Simulation summary

When Mg2Pd2Ga (space group Immm, no. 71) is calculated with PBEsol+SOC, the density of states within about 0.2 eV of the Fermi level is 0.362 states/eV per atom.

We ran sX-LDA on Sn2ZnCdTe4 (space group P3m1, no. 156) and found that its theoretical band gap is 0.29 eV.

When LiNbO3-type ZnTiO3 (space group R3c) (+3.6% uniaxial strain along [0001]) is calculated with DD-r2SCANH, the theoretical band gap is 4.92 eV. Experimentally, unstrained ZnTiO3 (R-3) has a band gap of 3.1 eV.

We ran rev-vdW-DF2 on C5N4 (space group R3c) (+3% biaxial strain in the (11-20) plane) (remark: doubtful: two programs disagree under rev-vdW-DF2) and found that its hole mass (harmonic mean over directions) is 3.237 m_e.